DFT results

1. Ba2CuIn in Fm-3m: r2SCAN density ρ 5.340 g/cc, average nearest-neighbor distance 3.576 Å, length of lattice vector a 8.259 Å, average of the 8 shortest interatomic distances from the Cu site 3.576 Å
2. hexagonal lutetium hafnium nitride LuHfN in P-6m2: r2SCAN density ρ 12.25 g/cc, average nearest-neighbor distance 2.451 Å, length of lattice vector a 3.245 Å, lattice parameter c 10.93 Å, average of the 3 shortest interatomic distances from the Lu site 2.287 Å
3. ScPt2Ni in P4/mmm: r2SCAN density ρ 13.90 g/cc, average nearest-neighbor distance 2.737 Å, length of lattice vector a 3.940 Å, lattice parameter c 3.801 Å, average of the 12 shortest interatomic distances from the Sc site 2.754 Å
4. monoclinic SrCa3SiGeO8 in C2: HSE06 density ρ 3.680 g/cc, average nearest-neighbor distance 1.886 Å, length of lattice vector a 6.301 Å, b-axis lattice constant 10.08 Å, lattice parameter c 6.954 Å, β (conventional cell) 116.8 degrees
5. monoclinic Mg2Hg4TeSSe4 in C2/m: r2SCAN density ρ 7.883 g/cc, average nearest-neighbor distance 2.742 Å, length of lattice vector a 6.930 Å, b-axis lattice constant 12.29 Å, lattice parameter c 6.916 Å, β (conventional cell) 108.4 degrees
6. monoclinic Ba3Sr3SSe3Te2 in Cm: r2SCAN density ρ 4.682 g/cc, average nearest-neighbor distance 3.215 Å, length of lattice vector a 20.27 Å, b-axis lattice constant 4.636 Å, lattice parameter c 9.298 Å, β (conventional cell) 103.3 degrees
7. B8 magnesium oxide: r2SCAN density ρ 3.575 g/cc, average nearest-neighbor distance 2.110 Å, length of lattice vector a 2.917 Å, lattice parameter c 5.081 Å, average of the 6 shortest interatomic distances from the O site 2.110 Å [observed: MgO (periclase, Fm-3m): density 3.58 g/cm³ (298 K)]
8. trigonal Al4PAs3 in P3m1: r2SCAN density ρ 3.388 g/cc, average nearest-neighbor distance 2.424 Å, length of lattice vector a 3.970 Å, lattice parameter c 13.06 Å, average of the 4 shortest interatomic distances from the Al site 2.437 Å
9. CaMgSi2Ge in Pm: r2SCAN density ρ 2.768 g/cc, average nearest-neighbor distance 2.569 Å, length of lattice vector a 6.744 Å, b-axis lattice constant 4.197 Å, lattice parameter c 8.191 Å, β (conventional cell) 90.51 degrees
10. CaCuGe in P63/mmc: PBEsol density ρ 5.013 g/cc, average nearest-neighbor distance 2.648 Å, length of lattice vector a 4.206 Å, lattice parameter c 7.621 Å, average of the 3 shortest interatomic distances from the Cu site 2.428 Å
11. cubic RuAgZnSn intermetallic in F-43m: r2SCAN density ρ 10.05 g/cc, average nearest-neighbor distance 2.763 Å, length of lattice vector a 6.380 Å, average of the 8 shortest interatomic distances from the Ag site 2.763 Å
12. ZrPtCoZn in I-4m2: r2SCAN density ρ 11.06 g/cc, average nearest-neighbor distance 2.715 Å, length of lattice vector a 4.433 Å, lattice parameter c 6.273 Å, average of the 8 shortest interatomic distances from the Co site 2.715 Å
13. monoclinic ScAlPAs in Cc: HSE06 density ρ 3.032 g/cc, average nearest-neighbor distance 2.450 Å, length of lattice vector a 8.355 Å, b-axis lattice constant 8.361 Å, lattice parameter c 6.918 Å, β (conventional cell) 126.3 degrees
14. trigonal cesium lithium rhodium bromide Cs2LiRhBr6 in P-3m1: HSE06 density ρ 4.294 g/cc, average nearest-neighbor distance 2.776 Å, length of lattice vector a 7.655 Å, lattice parameter c 6.516 Å, average distance from Cs to its 9 nearest neighbors 3.818 Å
15. Mg4HgSTe4 in R3m: r2SCAN density ρ 4.393 g/cc, average nearest-neighbor distance 2.698 Å, length of lattice vector a 4.479 Å, lattice parameter c 54.85 Å, average of the 4 shortest interatomic distances from the Mg site 2.731 Å
16. rhombohedral Ca2PtBi3 intermetallic in R32: PBEsol density ρ 8.830 g/cc, average nearest-neighbor distance 3.007 Å, length of lattice vector a 7.735 Å, lattice parameter c 19.65 Å, average distance from Ca to its 6 nearest neighbors 3.258 Å, average distance from Pt to its 6 nearest neighbors 3.015 Å
17. ZrRhNiGa in F-43m: r2SCAN density ρ 8.991 g/cc, average nearest-neighbor distance 2.684 Å, length of lattice vector a 6.200 Å, average of the 8 shortest interatomic distances from the Ga site 2.684 Å
18. trigonal AlB2Sb3 in P3m1: r2SCAN density ρ 5.284 g/cc, average nearest-neighbor distance 2.340 Å, length of lattice vector a 3.908 Å, lattice parameter c 9.833 Å, mean distance between the Sb site and its first-shell neighbors 2.398 Å
19. monoclinic W2S5O in C2/m: r2SCAN density ρ 4.176 g/cc, average nearest-neighbor distance 2.108 Å, length of lattice vector a 8.034 Å, b-axis lattice constant 9.050 Å, lattice parameter c 5.952 Å, β (conventional cell) 91.63 degrees
20. orthorhombic strontium calcium zinc telluride SrCaZnTe3 in Cmcm: r2SCAN density ρ 4.956 g/cc, average nearest-neighbor distance 2.867 Å, length of lattice vector a 4.413 Å, b-axis lattice constant 14.67 Å, lattice parameter c 11.92 Å, average distance from Sr to its 6 nearest neighbors 3.397 Å
21. rhombohedral PtGe4S2Se3 in R3m: PBEsol density ρ 6.763 g/cc, average nearest-neighbor distance 2.655 Å, length of lattice vector a 3.848 Å, lattice parameter c 45.18 Å, average of the 3 shortest interatomic distances from the Pt site 2.518 Å
22. cubic Pd7Cd intermetallic in Fm-3m, -2.4% uniaxial strain along [110]: r2SCAN density ρ 11.67 g/cc, average nearest-neighbor distance 2.723 Å, distance from palladium to the closest atom in its first coordination shell 2.723 Å, largest Pd–ligand distance in the first coordination shell 2.798 Å, average strain perpendicular to the loading direction 0.875 %
23. PdIn in P63/mmc: r2SCAN density ρ 9.075 g/cc, average nearest-neighbor distance 2.742 Å, length of lattice vector a 4.075 Å, lattice parameter c 5.630 Å, average of the 8 shortest interatomic distances from the Pd site 2.760 Å
24. orthorhombic niobium silicide Nb5Si in Cmmm: r2SCAN density ρ 7.925 g/cc, average nearest-neighbor distance 2.781 Å, length of lattice vector a 4.370 Å, b-axis lattice constant 13.58 Å, lattice parameter c 3.480 Å, average of the 14 shortest interatomic distances from the Nb site 3.017 Å
25. rhombohedral zinc copper germanide Zn2Cu3Ge in R-3m: r2SCAN density ρ 8.142 g/cc, average nearest-neighbor distance 2.517 Å, length of lattice vector a 4.928 Å, lattice parameter c 11.46 Å, average of the 16 shortest interatomic distances from the Zn site 2.873 Å
26. triclinic tin lead tungsten sulfide SnPbW2S8 in P1: rVV10 density ρ 5.795 g/cc, average nearest-neighbor distance 2.462 Å, length of lattice vector a 6.162 Å, b-axis lattice constant 6.916 Å, lattice parameter c 7.579 Å, average distance from Sn to its 6 nearest neighbors 2.837 Å
27. triclinic NbS2IBr in P-1: r2SCAN+D3(BJ) density ρ 4.543 g/cc, average nearest-neighbor distance 2.439 Å, length of lattice vector a 6.613 Å, b-axis lattice constant 6.803 Å, lattice parameter c 7.668 Å, mean distance between the S site and its first-shell neighbors 2.012 Å
28. Nb5Ni in P4/mmm: r2SCAN density ρ 8.635 g/cc, average nearest-neighbor distance 2.775 Å, length of lattice vector a 3.281 Å, lattice parameter c 9.344 Å, average of the 14 shortest interatomic distances from the Ni site 2.924 Å
29. orthorhombic titanium tantalum silicide Ti2TaSi3 in Pmmm: PBEsol density ρ 6.910 g/cc, average nearest-neighbor distance 2.710 Å, length of lattice vector a 2.773 Å, b-axis lattice constant 3.768 Å, lattice parameter c 8.302 Å, average of the 12 shortest interatomic distances from the Si site 2.735 Å
30. trigonal GaSbTeO6 in P312: HSE06 density ρ 4.894 g/cc, average nearest-neighbor distance 2.030 Å, length of lattice vector a 5.241 Å, average of the 6 shortest interatomic distances from the Ga site 2.741 Å
31. hexagonal francium lanthanum oxide FrLaO2 in P63/mmc: r2SCAN density ρ 7.476 g/cc, average nearest-neighbor distance 2.663 Å, length of lattice vector a 3.798 Å, lattice parameter c 14.01 Å, average of the 6 shortest interatomic distances from the La site 2.483 Å
32. hexagonal molybdenum vanadium boride MoVB4 in P6/mmm: r2SCAN density ρ 6.390 g/cc, average nearest-neighbor distance 1.944 Å, length of lattice vector a 3.022 Å, lattice parameter c 6.248 Å, average of the 12 shortest interatomic distances from the Mo site 2.394 Å